Relaxed structures from a DFT study of an O vacancy near the interface of SiO2 on Ge(001)

They can include metastable forms and reference structures, such as a clean host or a free molecule. Learned potentials proposed many of the starting structures, and made any amorphous part.

A periodic cell (Ge192H8O141Si60, charge +2), relaxed in HSE06:
401
Lattice="11.3532 11.3532 0 -11.3532 11.3532 0 -0.0758 -0.4005 28.642" pbc="T T T"
O -5.739 11.241 0.305
O -0.023 5.701 0.37
O 5.64 11.218 0.364
O -0.105 16.933 0.451
Ge -1.502 10.093 0.612
Ge 9.803 10.129 0.658
Ge -4.429 6.862 0.789
Ge -1.082 4.382 0.876
Ge 6.898 6.977 0.871
Ge 3.614 3.687 1.039
Ge -6.847 10.054 1.017
Ge 4.487 10.074 1.033
Ge -4.637 12.45 0.985
Ge 6.682 12.475 1.043
Ge 3.664 15.059 1.026
Ge -9.383 13.194 1.102
Ge 2.03 13.204 1.065
Ge 1.102 18.134 1.092
Ge 1.132 6.78 1.153
Ge -1.124 15.829 1.329
Ge -2.924 5.471 2.148
Ge -0.2 19.932 2.142
Ge -0.191 8.568 2.154
Ge -2.922 11.229 2.243
Ge 0.039 2.742 2.305
Ge -5.709 8.34 2.297
Ge -8.508 11.287 2.349
Ge 8.425 11.294 2.29
Ge 0.057 13.972 2.33
Ge -5.893 14.071 2.308
Ge -3.051 16.927 2.324
Ge 2.703 5.457 2.438
Ge 5.6 8.401 2.379
Ge 2.828 11.295 2.371
Ge 5.456 14.088 2.368
Ge 2.706 16.834 2.386
Ge -1.554 7.023 3.579
Ge 1.307 9.834 3.645
Ge 1.326 21.192 3.636
Ge 4.163 6.935 3.731
Ge -4.271 9.759 3.712
Ge 7.086 9.808 3.747
Ge -1.515 12.63 3.684
Ge 9.884 12.695 3.669
Ge -4.402 15.434 3.71
Ge 7.02 15.478 3.652
Ge 4.173 18.312 3.698
Ge -1.523 18.436 3.652
Ge -7.131 12.622 3.849
Ge 1.31 4.115 3.889
Ge 4.204 12.633 3.87
Ge 1.307 15.505 3.86
Ge -0.148 5.627 5.111
Ge -2.887 8.356 5.14
Ge 2.723 8.402 5.091
Ge -0.075 11.228 5.119
Ge 11.286 11.249 5.098
Ge -2.921 14.062 5.114
Ge 8.439 14.081 5.101
Ge 5.617 16.898 5.103
Ge -0.144 16.981 5.139
Ge 2.729 19.752 5.08
Ge 5.593 5.54 5.154
Ge 8.445 8.397 5.188
Ge -5.694 11.18 5.163
Ge 5.645 11.202 5.196
Ge -8.58 14.042 5.228
Ge 2.751 14.047 5.231
Ge -1.528 4.178 6.528
Ge -4.336 6.96 6.54
Ge 1.314 6.992 6.543
Ge -7.185 9.787 6.529
Ge -1.478 9.791 6.546
Ge 4.159 9.787 6.539
Ge -1.536 15.52 6.536
Ge 1.333 1.274 6.579
Ge 4.191 4.127 6.597
Ge 7.015 6.956 6.561
Ge 9.893 9.826 6.553
Ge -4.303 12.626 6.566
Ge 1.31 12.634 6.584
Ge 7.058 12.654 6.563
Ge 4.202 15.501 6.564
Ge 1.331 18.354 6.551
Ge -0.089 2.745 7.932
Ge -5.765 8.37 7.943
Ge -0.098 14.097 7.949
Ge -2.931 5.556 7.984
Ge 2.747 5.562 7.964
Ge -0.073 8.398 8
Ge 5.579 8.372 7.953
Ge -8.594 11.204 7.971
Ge -2.892 11.209 7.973
Ge 2.748 11.21 7.973
Ge 8.458 11.229 7.975
Ge -5.731 14.052 7.989
Ge 5.614 14.063 7.98
Ge -2.93 16.905 7.996
Ge 2.762 16.916 7.961
Ge -0.07 19.76 8
Ge 1.34 4.127 9.381
Ge -1.506 6.97 9.409
Ge 4.178 6.963 9.382
Ge -4.351 9.791 9.36
Ge 1.339 9.818 9.42
Ge 7.002 9.797 9.355
Ge -7.168 12.62 9.386
Ge 4.178 12.627 9.378
Ge -1.49 12.662 9.36
Ge 9.873 12.675 9.355
Ge -4.326 15.475 9.415
Ge 1.347 15.483 9.378
Ge 7.026 15.485 9.405
Ge -1.5 18.324 9.407
Ge 4.188 18.321 9.38
Ge 1.349 21.173 9.419
Ge -0.083 -0.071 10.796
Ge 2.763 2.69 10.8
Ge -0.067 5.543 10.812
Ge 5.59 5.541 10.809
Ge -8.566 8.393 10.795
Ge -2.944 8.402 10.81
Ge 2.782 8.392 10.798
Ge 8.406 8.401 10.802
Ge -5.753 11.196 10.806
Ge 5.591 11.198 10.797
Ge -0.087 11.276 10.804
Ge -2.898 14.039 10.804
Ge 2.76 14.041 10.802
Ge 8.454 14.047 10.796
Ge -0.06 16.897 10.81
Ge 5.598 16.9 10.807
Ge -1.469 4.086 12.217
Ge 4.198 4.089 12.213
Ge -4.362 6.983 12.239
Ge 1.374 6.979 12.195
Ge 6.985 6.982 12.233
Ge 4.177 9.797 12.25
Ge -1.548 9.884 12.19
Ge 9.806 9.885 12.171
Ge -4.313 12.602 12.202
Ge 7.036 12.604 12.183
Ge -1.461 15.434 12.213
Ge 4.203 15.445 12.201
Ge 1.377 18.338 12.19
Ge 1.345 1.297 12.258
Ge -7.172 9.795 12.251
Ge 1.341 12.646 12.264
Ge -0.069 8.486 13.499
Ge -0.072 19.847 13.487
Ge -2.92 5.509 13.568
Ge 2.79 5.525 13.597
Ge -5.719 13.992 13.614
Ge 5.638 13.994 13.601
Ge -2.919 16.86 13.552
Ge 2.801 16.884 13.581
Ge -0.073 2.688 13.711
Ge -5.784 8.384 13.707
Ge 5.561 8.379 13.707
Ge -8.614 11.194 13.677
Ge -2.954 11.235 13.722
Ge 2.736 11.191 13.684
Ge 8.39 11.228 13.694
Ge -0.074 14.04 13.719
Ge -1.435 6.981 14.813
Ge -1.442 18.337 14.794
Ge -4.286 4.058 14.996
Ge 4.178 12.623 15.04
Ge -4.278 15.418 14.992
Ge -1.52 1.267 15.136
Ge 1.324 4.208 15.072
Ge 4.129 6.945 15.107
Ge 1.33 9.748 15.107
Ge 6.974 9.78 15.143
Ge -7.182 12.617 15.052
Ge 1.339 15.565 15.051
Ge 4.139 18.298 15.097
Ge 1.327 21.111 15.093
Ge -4.382 9.785 15.155
Ge -1.506 12.626 15.176
Ge 0.367 6.171 16.213
Ge 0.385 17.538 16.162
Ge 3.033 2.997 16.318
Ge 5.481 5.296 16.339
Ge -2.651 8.46 16.274
Ge 3.047 14.365 16.302
Ge 5.479 16.65 16.342
Ge 2.237 19.214 16.326
Ge -2.656 19.802 16.274
Ge -2.561 3.057 16.411
Ge 2.227 7.849 16.352
Ge -2.568 14.426 16.43
H -1.474 4.128 16.547
Ge -0.337 10.905 16.52
Ge 10.992 10.908 16.483
Ge -5.82 11.244 16.547
Ge 5.539 11.244 16.529
H -1.483 15.497 16.58
O -1.431 20.913 16.843
O 4.231 4.174 16.872
O -1.444 9.585 16.855
O 4.223 15.542 16.911
O -4.73 12.362 17.374
O 6.616 12.359 17.37
O -0.456 17.408 17.732
O -4.896 5.689 17.776
O -0.488 6.029 17.769
O -3.076 7.635 17.762
H 2.521 8.187 17.812
O 4.61 10.419 17.816
O 2.435 13.688 17.831
O -4.915 17.019 17.803
O -3.09 18.973 17.765
H 2.517 19.538 17.792
O 2.45 2.328 17.859
O -6.736 10.439 17.856
O -2.964 2.702 18.103
O -5.63 8.098 18.133
O -3.01 14.105 18.124
O -0.087 0.034 18.172
O 5.708 8.072 18.152
O -0.023 11.327 18.222
Si -4.407 7.074 18.455
Si 6.935 7.057 18.461
Si -4.322 13.306 18.62
Si 7.063 13.291 18.613
O 1.352 15.908 18.718
O 1.185 4.422 18.795
Si -6.147 9.389 18.944
Si 5.173 9.38 18.925
O -5.499 14.322 19.016
O 5.921 14.341 19.015
Si 2.234 14.624 19.122
Si 0.204 16.955 19.121
Si 2.224 3.256 19.156
Si 0.113 5.555 19.184
O 8.969 10.554 19.35
O -2.354 10.627 19.372
Si -0.748 10.72 19.539
Si 10.568 10.764 19.495
O 3.558 4.017 19.627
O -4.896 10.005 19.731
O 6.415 9.992 19.728
O 3.588 15.203 19.743
O -0.205 20.647 19.828
O 0.814 6.827 19.906
O -0.27 9.217 19.873
O 0.843 18.238 19.868
O -7.235 8.882 20.008
O 4.052 8.894 19.963
O 7.313 12.44 19.954
O -4.055 12.471 19.97
O -0.903 16.233 20.042
O -1.022 4.919 20.12
O -4.073 7.003 20.058
Si -6.321 15.083 20.148
O -4.07 18.316 20.072
Si -3.687 10.925 20.213
Si 7.647 10.888 20.199
Si 5.117 15.088 20.169
O 1.541 13.802 20.331
O 1.737 2.363 20.413
O -5.742 16.52 20.546
O 5.59 16.584 20.458
O -0.492 0.399 20.738
Si 0.551 19.577 20.719
Si 0.504 8.156 20.771
O -0.404 11.673 20.807
Si -4.413 17.148 21.136
O -1.816 2.624 21.233
Si -4.477 5.878 21.157
O -1.707 13.937 21.182
Si -1.732 15.538 21.208
O -3.245 16.046 21.197
Si -1.807 4.237 21.341
O -3.316 4.775 21.311
Si 3.404 8.382 21.338
O 1.866 8.854 21.304
O 1.906 20.24 21.301
Si -7.909 8.407 21.381
O 3.389 6.759 21.469
O 3.402 18.138 21.54
O -6.353 14.281 21.555
O 5.219 14.36 21.613
O 7.86 10.614 21.769
O -3.466 10.663 21.786
Si -0.911 1.445 21.884
Si 1.641 2.882 21.945
O 1.704 4.526 21.857
Si -0.828 12.766 21.899
Si 1.649 14.261 21.88
O 1.689 15.907 21.879
O -0.287 7.68 22.108
O -0.26 19.097 22.051
Si 2.681 5.689 22.469
Si 2.694 17.042 22.505
O 0.357 2.164 22.571
O 4.208 9.044 22.577
O -7.157 9.107 22.63
O 0.407 13.537 22.604
O -1.072 16.014 22.637
O -1.058 4.61 22.732
O -4.878 6.392 22.651
O 2.942 13.761 22.682
O -4.671 17.563 22.711
O -8.498 13.801 22.909
Si -7.118 14.633 22.937
Si 4.296 14.611 22.914
O -1.644 12.035 23.09
O 9.686 11.984 23.061
O 3.895 4.853 23.166
Si -3.132 11.424 23.162
Si 8.208 11.361 23.152
O 3.873 16.163 23.194
O 7.201 12.585 23.443
O -4.122 12.682 23.402
O 1.781 6.579 23.473
O -6.458 11.541 23.54
O 1.748 17.931 23.492
Si 0.413 18.855 23.498
Si 0.379 7.401 23.561
O 4.897 11.433 23.597
Si 4.396 9.937 23.908
Si -6.984 10.061 23.922
O -6.178 14.127 24.133
Si -1.266 16.561 24.091
Si -1.438 5.163 24.193
O -3.017 5.393 24.154
Si -4.302 6.336 24.173
O 0.649 8.837 24.238
Si -5.516 12.66 24.205
O 5.097 14.02 24.163
O 0.668 20.268 24.195
O 8.038 10.247 24.317
Si 5.813 12.582 24.257
Si -4.286 17.577 24.262
O -3.364 10.389 24.373
O -2.968 16.467 24.432
O -0.702 18.011 24.355
O -0.645 6.543 24.457
O -3.852 7.831 24.547
O 7.628 7.666 24.629
O 2.973 10.103 24.632
O -8.424 10.273 24.608
O 5.565 9.26 24.828
O -5.853 9.459 24.918
Si 7.155 9.161 25.102
Si -4.256 9.27 25.125
Si 1.661 9.47 25.305
Si -9.701 9.576 25.284
O -1.137 4.142 25.413
O -5.226 5.731 25.382
O -1.033 15.562 25.374
O -5.235 17.005 25.448
O 6.105 12.337 25.835
O -5.244 12.407 25.793
Si -2.573 15.429 25.836
O -3.127 13.948 25.926
O 8.298 13.795 26.071
O -10.565 10.617 26.174
O 0.847 10.574 26.177
O 2.219 19.732 26.21
O 2.195 8.285 26.269
Si -2.154 3.69 26.587
H -1.74 7.872 26.616
O -3.834 9.311 26.694
O 7.531 9.25 26.677
H -1.668 19.265 26.687
Si -4.822 4.977 26.779
Si -4.479 13.437 26.761
Si 6.88 13.412 26.767
O 6.006 14.793 26.835
O -3.195 4.911 26.934
Si -4.919 16.352 26.928
O -5.364 14.799 26.961
O -3.247 16.301 26.998
Si -2.707 8.497 27.541
Si 8.661 8.502 27.579
Si -10.576 10.875 27.777
Si 0.822 10.856 27.773
Si 2.39 19.708 27.808
O -1.414 3.243 27.941
Si 2.443 8.348 27.853
O -5.421 5.745 28.082
O -9.723 12.21 28.074
O 1.653 12.216 28.05
H 3.837 3.653 28.234
O 5.875 5.776 28.205
O -7.462 8.729 28.243
O 3.949 8.802 28.205
O -4.023 12.813 28.153
O 7.21 12.843 28.226
H 3.92 14.995 28.221
O 1.907 18.256 28.302
O -9.924 9.521 28.442
O 2.083 6.918 28.462
O 1.477 9.523 28.47
O -0.607 11.019 28.505
O 10.702 11.016 28.512
O -3.32 18.721 28.526
O -3.334 7.455 28.58

A periodic cell (Ge192H8O141Si60, charge +1, net moment 1 μB), relaxed in HSE06:
401
Lattice="11.3532 11.3532 0 -11.3532 11.3532 0 -0.0758 -0.4005 28.642" pbc="T T T"
O -5.728 11.248 0.316
O -0.092 16.959 0.317
O -0.023 5.698 0.38
O 5.641 11.21 0.374
Ge -1.512 10.095 0.63
Ge 9.813 10.113 0.671
Ge -4.429 6.862 0.791
Ge -1.23 15.686 0.836
Ge -1.083 4.38 0.887
Ge 6.918 6.914 0.916
Ge -6.841 10.062 1.016
Ge 4.489 10.065 1.049
Ge -4.633 12.461 1
Ge 3.633 15.028 1.039
Ge 3.621 3.686 1.054
Ge 6.678 12.469 1.055
Ge -9.379 13.194 1.112
Ge 1.961 13.204 1.109
Ge 1.066 18.082 1.066
Ge 1.133 6.779 1.162
Ge -0.197 19.898 2.14
Ge -2.928 5.469 2.155
Ge -0.187 8.57 2.163
Ge -2.933 16.841 2.243
Ge 0.038 2.737 2.312
Ge -5.71 8.343 2.297
Ge -2.912 11.252 2.26
Ge 8.422 11.28 2.293
Ge -5.882 14.081 2.327
Ge 0.003 14.101 2.289
Ge 2.707 5.46 2.448
Ge 5.61 8.381 2.374
Ge -8.506 11.283 2.356
Ge 2.826 11.3 2.373
Ge 5.443 14.082 2.372
Ge 2.684 16.82 2.383
Ge -1.554 7.024 3.582
Ge -1.549 18.405 3.62
Ge 1.321 21.177 3.624
Ge 4.167 6.943 3.74
Ge -4.269 9.767 3.709
Ge 1.314 9.84 3.651
Ge -1.479 12.674 3.655
Ge 9.88 12.686 3.67
Ge -4.361 15.463 3.679
Ge 7.012 15.47 3.653
Ge 4.161 18.302 3.68
Ge 7.08 9.796 3.752
Ge 1.31 4.115 3.893
Ge -7.128 12.624 3.851
Ge 4.198 12.63 3.882
Ge 1.298 15.487 3.858
Ge -0.149 5.626 5.114
Ge -2.888 8.361 5.14
Ge 2.72 8.4 5.096
Ge -0.076 11.247 5.105
Ge 11.289 11.239 5.093
Ge -2.917 14.063 5.097
Ge 8.436 14.077 5.101
Ge -5.742 16.891 5.138
Ge 5.61 16.899 5.096
Ge -0.148 16.979 5.117
Ge 2.728 19.746 5.074
Ge -5.693 11.18 5.166
Ge 5.645 11.198 5.196
Ge -8.578 14.042 5.23
Ge 2.747 14.059 5.231
Ge -2.895 19.735 5.17
Ge -1.531 4.175 6.528
Ge -4.339 6.96 6.533
Ge 1.313 6.992 6.546
Ge -7.188 9.783 6.523
Ge -1.473 9.803 6.535
Ge 4.159 9.786 6.543
Ge 9.889 9.818 6.546
Ge -1.534 15.522 6.524
Ge 1.322 18.346 6.539
Ge 1.332 1.27 6.574
Ge 4.203 4.131 6.587
Ge 7.021 6.959 6.554
Ge -4.295 12.633 6.557
Ge 1.315 12.636 6.582
Ge 7.056 12.65 6.565
Ge 4.204 15.497 6.565
Ge -0.089 2.742 7.93
Ge -5.767 8.369 7.939
Ge 5.583 8.368 7.95
Ge -0.1 14.098 7.941
Ge -2.934 5.557 7.981
Ge 2.752 5.56 7.959
Ge -0.075 8.404 7.996
Ge -8.594 11.202 7.968
Ge -2.891 11.212 7.966
Ge 2.747 11.21 7.972
Ge 8.463 11.225 7.971
Ge -5.728 14.051 7.984
Ge 5.617 14.065 7.981
Ge -2.928 16.902 7.988
Ge 2.76 16.916 7.953
Ge -0.068 19.757 7.992
Ge 1.343 4.126 9.376
Ge -1.507 6.972 9.404
Ge 4.18 6.962 9.38
Ge -4.35 9.792 9.354
Ge 1.34 9.818 9.418
Ge 7.003 9.796 9.352
Ge -7.167 12.621 9.38
Ge 4.179 12.628 9.376
Ge -1.488 12.664 9.356
Ge 9.872 12.673 9.353
Ge -4.324 15.476 9.41
Ge 1.346 15.482 9.372
Ge 7.028 15.485 9.406
Ge -1.5 18.323 9.401
Ge 4.185 18.32 9.375
Ge 1.348 21.171 9.415
Ge -0.082 -0.073 10.794
Ge 2.764 2.688 10.796
Ge -0.066 5.543 10.806
Ge 5.591 5.54 10.807
Ge -8.566 8.393 10.793
Ge -2.945 8.403 10.807
Ge 2.783 8.39 10.795
Ge 8.407 8.4 10.798
Ge -5.753 11.195 10.802
Ge 5.592 11.198 10.793
Ge -0.088 11.277 10.802
Ge -2.898 14.04 10.801
Ge 2.759 14.042 10.799
Ge 8.457 14.047 10.796
Ge -0.06 16.897 10.805
Ge 5.597 16.901 10.805
Ge -1.466 4.087 12.215
Ge 4.198 4.088 12.211
Ge -4.363 6.983 12.237
Ge 1.374 6.979 12.192
Ge 6.986 6.982 12.231
Ge -7.172 9.795 12.248
Ge 4.178 9.797 12.247
Ge -1.549 9.884 12.188
Ge 9.806 9.884 12.169
Ge -4.312 12.602 12.199
Ge 7.036 12.604 12.181
Ge -1.461 15.434 12.211
Ge 4.202 15.445 12.199
Ge 1.376 18.337 12.187
Ge 1.346 1.296 12.256
Ge 1.341 12.647 12.261
Ge -0.069 8.485 13.497
Ge -0.072 19.845 13.486
Ge -2.919 5.51 13.565
Ge 2.79 5.524 13.595
Ge -5.719 13.991 13.613
Ge 5.638 13.995 13.599
Ge -2.919 16.86 13.551
Ge 2.8 16.885 13.58
Ge -0.071 2.688 13.708
Ge -5.785 8.384 13.706
Ge 5.562 8.38 13.705
Ge -8.613 11.194 13.676
Ge -2.955 11.235 13.72
Ge 2.735 11.191 13.681
Ge 8.39 11.227 13.692
Ge -0.074 14.04 13.717
Ge -1.435 6.981 14.813
Ge -1.442 18.337 14.796
Ge -4.285 4.059 14.995
Ge 4.177 12.623 15.038
Ge -4.279 15.418 14.991
Ge -1.519 1.266 15.133
Ge 1.324 4.208 15.072
Ge 4.129 6.945 15.104
Ge 1.329 9.748 15.105
Ge 6.974 9.782 15.143
Ge -7.182 12.616 15.052
Ge 1.337 15.566 15.051
Ge 4.138 18.298 15.096
Ge 1.327 21.11 15.091
Ge -4.383 9.785 15.154
Ge -1.506 12.625 15.175
Ge 0.367 6.171 16.213
Ge 0.384 17.538 16.166
Ge 3.033 2.998 16.316
Ge 5.481 5.297 16.338
Ge -2.652 8.461 16.274
Ge 3.047 14.366 16.301
Ge 5.479 16.651 16.342
Ge 2.236 19.214 16.326
Ge -2.657 19.802 16.274
Ge -2.56 3.056 16.408
Ge 2.227 7.849 16.35
Ge -2.569 14.425 16.427
H -1.472 4.125 16.547
Ge -0.337 10.904 16.52
Ge 10.992 10.907 16.481
Ge -5.82 11.243 16.549
Ge 5.537 11.246 16.528
H -1.483 15.496 16.579
O -1.432 20.914 16.847
O 4.232 4.174 16.874
O -1.447 9.586 16.86
O 4.225 15.54 16.912
O -4.729 12.359 17.379
O 6.61 12.364 17.374
O -0.456 17.409 17.738
O -4.9 5.69 17.78
O -0.486 6.033 17.772
O -3.077 7.635 17.763
H 2.519 8.186 17.811
O 4.609 10.422 17.818
O 2.435 13.692 17.833
O -4.918 17.021 17.805
O -3.093 18.975 17.767
H 2.518 19.538 17.792
O 2.45 2.332 17.86
O -6.736 10.44 17.862
O -2.961 2.7 18.102
O -5.63 8.1 18.14
O -3.009 14.105 18.123
O -0.086 0.034 18.172
O 5.706 8.075 18.155
O -0.023 11.324 18.224
Si -4.408 7.075 18.457
Si 6.933 7.059 18.463
Si -4.32 13.306 18.621
Si 7.065 13.294 18.614
O 1.356 15.913 18.725
O 1.187 4.427 18.801
Si -6.147 9.391 18.95
Si 5.172 9.383 18.927
O -5.497 14.321 19.018
O 5.929 14.351 19.021
Si 2.237 14.627 19.124
Si 0.207 16.959 19.127
Si 2.226 3.26 19.157
Si 0.114 5.559 19.188
O -2.354 10.626 19.375
O 8.969 10.557 19.35
Si -0.749 10.722 19.542
Si 10.568 10.766 19.495
O 3.561 4.019 19.628
O -4.897 10.009 19.737
O 6.415 9.995 19.729
O 3.592 15.205 19.742
O -0.205 20.65 19.833
O 0.813 6.831 19.911
O -0.271 9.221 19.883
O 0.847 18.244 19.872
O -7.232 8.883 20.016
O 4.052 8.898 19.966
O 7.313 12.442 19.956
O -4.051 12.473 19.973
O -1.022 4.923 20.124
O -4.071 7.005 20.06
Si -6.318 15.083 20.15
O -0.895 16.238 20.055
O -4.075 18.319 20.075
Si -3.686 10.927 20.218
Si 7.647 10.891 20.2
Si 5.119 15.093 20.173
O 1.544 13.805 20.333
O 1.74 2.365 20.413
O 5.589 16.59 20.466
O -5.739 16.518 20.55
O -0.493 0.404 20.736
Si 0.553 19.582 20.724
Si 0.505 8.159 20.779
O -0.407 11.679 20.807
Si -4.413 17.152 21.143
O -1.816 2.628 21.234
Si -4.476 5.883 21.163
O -1.707 13.943 21.188
Si -1.728 15.546 21.22
O -3.241 16.055 21.2
Si -1.806 4.241 21.345
O -3.316 4.778 21.314
Si 3.406 8.385 21.343
O 1.868 8.857 21.309
O 1.909 20.247 21.303
Si -7.908 8.412 21.39
O 3.389 6.761 21.469
O -6.355 14.278 21.554
O 5.219 14.364 21.616
O 3.4 18.143 21.551
O 7.861 10.617 21.769
O -3.464 10.665 21.79
Si -0.912 1.448 21.883
Si 1.642 2.885 21.945
O 1.704 4.529 21.857
Si -0.83 12.77 21.903
Si 1.65 14.263 21.882
O 1.691 15.91 21.88
O -0.284 7.681 22.116
O -0.257 19.102 22.055
Si 2.683 5.691 22.47
Si 2.692 17.045 22.513
O 0.357 2.166 22.57
O 4.213 9.045 22.581
O -7.157 9.114 22.638
O 0.408 13.539 22.604
O -1.057 4.611 22.735
O -4.875 6.398 22.657
O 2.942 13.763 22.683
O -1.073 16.015 22.651
O -4.673 17.567 22.715
O -8.498 13.803 22.91
Si -7.117 14.633 22.938
Si 4.296 14.613 22.919
O -1.645 12.039 23.093
O 9.686 11.987 23.06
O 3.897 4.854 23.163
Si -3.132 11.425 23.168
Si 8.207 11.363 23.155
O 3.872 16.164 23.2
O 7.2 12.587 23.442
O -4.126 12.681 23.405
O 1.785 6.58 23.476
O 1.743 17.93 23.499
Si 0.41 18.858 23.506
Si 0.382 7.402 23.57
O 4.897 11.434 23.598
O -6.463 11.544 23.558
Si 4.398 9.937 23.914
Si -6.984 10.061 23.936
O -6.178 14.13 24.133
Si -1.278 16.568 24.104
Si -1.436 5.16 24.199
O -3.015 5.395 24.155
Si -4.299 6.338 24.18
O 0.652 8.836 24.247
Si -5.515 12.663 24.216
O 5.097 14.019 24.165
O 0.672 20.271 24.201
O 8.039 10.25 24.317
Si 5.814 12.581 24.261
Si -4.289 17.581 24.269
O -3.362 10.389 24.377
O -2.973 16.472 24.441
O -0.712 18.021 24.356
O -0.64 6.538 24.463
O 7.628 7.671 24.627
O -3.847 7.832 24.554
O 2.974 10.101 24.633
O -8.421 10.264 24.627
O 5.569 9.264 24.832
O -5.847 9.458 24.924
Si 7.16 9.163 25.11
Si -4.251 9.271 25.136
Si 1.664 9.471 25.316
Si -9.702 9.569 25.302
O -1.14 4.135 25.415
O -5.225 5.731 25.385
O -1.034 15.579 25.391
O -5.254 17.02 25.446
O 6.107 12.334 25.836
O -5.239 12.419 25.801
O -3.127 13.965 25.942
Si -2.568 15.445 25.871
O 8.3 13.786 26.079
O -10.565 10.614 26.186
O 0.853 10.577 26.183
O 2.207 19.72 26.226
O 2.198 8.285 26.275
Si -2.155 3.684 26.594
H -1.723 7.899 26.621
O -3.828 9.315 26.702
O 7.538 9.256 26.68
H -1.697 19.229 26.711
Si -4.824 4.973 26.784
Si 6.88 13.407 26.775
Si -4.481 13.454 26.774
O 6.006 14.788 26.829
O -3.196 4.905 26.932
Si -4.937 16.372 26.933
O -5.369 14.813 26.957
O -3.267 16.344 26.993
Si -2.7 8.501 27.553
Si 8.647 8.494 27.602
Si -10.574 10.873 27.792
Si 0.816 10.855 27.783
Si 2.403 19.71 27.826
O -1.412 3.244 27.947
Si 2.438 8.346 27.863
O -5.423 5.737 28.087
O -9.724 12.211 28.082
O 1.645 12.208 28.075
H 3.837 3.652 28.248
O 5.859 5.787 28.213
O -7.446 8.769 28.22
O 3.94 8.806 28.214
O -4.035 12.822 28.163
O 7.201 12.841 28.234
H 3.911 14.966 28.239
O 1.966 18.263 28.349
O 2.078 6.913 28.463
O -9.916 9.521 28.454
O 1.461 9.513 28.474
O -0.624 11.007 28.494
O 10.704 11.01 28.525
O -3.33 7.425 28.553
O -3.364 18.755 28.567
